DFT results

When trigonal Al3As2Sb in P3m1 is calculated with SCAN+rVV10, the formation energy from the elements is -0.4 eV atom⁻¹.

When Na3WO3F3 in R3 (+2.4% uniaxial strain along [0001], other dimensions held) is calculated with DFT (r2SCAN), the static relative permittivity is 6.

We ran DFT (PBEsol) on tetragonal Ti2NiPd in P4mm (remark: without LO-TO splitting) and found that its highest-frequency Γ mode without LO–TO splitting is 282 cm⁻¹.

When Sb2Se2Te in R-3m is calculated with PET-OMat-S+D3(BJ) (machine-learned potential) (remark: without LO-TO splitting), the highest-frequency Γ mode without LO–TO splitting is 178 cm⁻¹.

We ran PBEsol+SOC on rhombohedral BaCu3Si in R3m (remark: doubtful: it includes the strain energy of another functional's geometry) and found that its formation energy from the elements is -0.1 eV atom⁻¹.

We ran DFT (PBEsol) on hexagonal LaHgSi in P63/mmc and found that its bulk elastic modulus is 82 GPa.

We ran MACE-MPA-0 (machine-learned potential) on hexagonal ordered Sc1.5Ga0.5YN3 in P-6m2 and found that its formation energy from the elements is -1.4 eV atom⁻¹.

When orthorhombic Ca2PtO4 in Cmmm is calculated with WC, the calculated bandgap is 1.3 eV.

We ran r²SCAN+D3(BJ)-ATM on tetragonal Ba2ScO3Cl in P4/nmm and found that its lowest Γ-point phonon frequency excluding acoustic modes (imaginary reported as negative) is 43.41 cm⁻¹, its average high-frequency dielectric constant is 3.785, its zero-frequency electronic refractive index (directional average) is 1.946 and its signed birefringence (nε − nω) is -0.007.

When monoclinic Y2Au2SO3 in Pm is calculated with hybrid DFT (HSE06), the calculated bandgap is 3.1 eV.

When tetragonal Ti4Se5 in I4/m is calculated with hybrid DFT (HSE06), the calculated bandgap is 0.0 eV.

When trigonal KTlO2 in P-3m1 is calculated with rMGGAC, the electron effective mass m* is 0.34 m_0.

When tetragonal TiIrCoGe in I-4m2 (uniaxial [001] strain of +2%) is calculated with DFT (r2SCAN), the average volume per atom is 13 Å³ per atom.

We ran HSEsol on Mg2SSe in I-42d and found that its calculated direct band gap is 3.821 eV.

We ran MACE-MPA-0+D3(BJ) (machine-learned potential) on K4Sr4AsPBi2 in I4mm and found that its formation energy from the elements is -0.7 eV atom⁻¹.

We ran optB88-vdW on tetragonal Sr4Bi2O in I4mm and found that its average volume per atom is 32 Å³ per atom.

We ran DFT (LDA) on monoclinic ordered Hg0.25Zn0.75S in Cm and found that its average volume per atom is 20 Å³ per atom.

We ran DFT (PBEsol) on tI16-B2CO (P = 5 GPa) and found that its lowest Γ-point phonon frequency excluding acoustic modes (imaginary reported as negative) is 423.9 cm⁻¹, its average high-frequency dielectric constant is 5.122, its zero-frequency electronic refractive index (directional average) is 2.263 and its signed birefringence (nε − nω) is 0.017.

When monoclinic SrOF in C2/m (cell parameters taken from CaOF) is calculated with DFT (PBEsol), the calculated direct band gap is 4.111 eV.

When monoclinic ordered ScOI0.25Br0.75 in Cm is calculated with HSE06+D3(BJ), the average volume per atom is 20 Å³ per atom.

When tetragonal Ti3Pt2Au in P4/mmm (cell parameters taken from Sc3Pt2Au) is calculated with WC, the density of electronic states g(E) within roughly 0.2 eV on either side of the Fermi level is 1.461 states/eV per atom, the DOS spin polarization near EF is 26.64 % and the maximum site-projected spin moment is 0.631 Bohr magnetons.

When antifluorite Mg2C (-1.5% equibiaxial strain in (001)) is calculated with BLYP, the calculated bandgap is 1.0 eV.

We ran DFT (r2SCAN) on hexagonal Y3TiB8 in P6/mmm and found that its C33 is 352.4 GPa, its C44 is 174.0 GPa, its frequency of the highest optical mode at Γ in the computed cell is 798.2 cm⁻¹, its excess enthalpy over a mechanical mixture of P6/mmm YB2 and P6/mmm TiB2 is 71.71 meV per atom, its Poisson's ratio (Hill) is 0.148 and its speed of sound (longitudinal, polycrystalline) is 9.059 km/s.

We ran DFT (PBEsol) on cubic Si4C3Ge in P-43m (-3% equibiaxial strain in (001)) and found that its phonon contribution to the basal-plane electrical resistivity at 300 K is 35.45 μΩ-cm, its phonon-limited resistivity along the c axis at 300 K is 42.42 μΩ-cm, its dimensionless electron–phonon coupling λel-ph is 0.263 and its electron mean free path (EMFP) at 300 K is 11.74 nm.

We ran DFT (PBEsol) on hexagonal ordered Sn0.5Ge0.5 in P63mc (uniaxial [0001] strain of +1%) and found that its density of electronic states g(E) within roughly 0.2 eV on either side of the Fermi level is 0.045 states/eV per atom, its elastic strain energy is 0.930 meV per atom and its tension-positive uniaxial stress is 1.049 GPa.

When trigonal CsMgBiBr6 in P312 is calculated with r²SCAN0, the average volume per atom is 40 Å³ per atom.

We ran PET-OMat-S (machine-learned potential) on BeZnGe2As4 in I-42m and found that its lowest Γ-point phonon frequency excluding acoustic modes (imaginary reported as negative) is 86.89 cm⁻¹.

When trigonal Ba5Ta4O15 in P-3m1 (+3% equibiaxial strain in (0001)) is calculated with DFT (r2SCAN), the out-of-plane strain ε⊥ for the (0001) orientation is -2.042 %.

We ran DFT (PBEsol) on trigonal KAgZrF6 in P312 (P = 20 GPa) and found that its average volume per atom is 12 Å³ per atom.

When In3GaAsSb3 in R3m is calculated with DFT (PBEsol), the formation energy from the elements is -0.1 eV atom⁻¹.

When Nb5Ru in P4/mmm is calculated with PET-OMat-S (machine-learned potential) (remark: without LO-TO splitting), the highest-frequency Γ mode without LO–TO splitting is 237 cm⁻¹.

We ran DFT (PBEsol) on K2Li2ThO4 in C2/m (-2.25% biaxial strain in the (001) plane) and found that its elastic strain energy is 5.337 meV per atom and its average in-plane stress (tensile positive) is -2.375 GPa.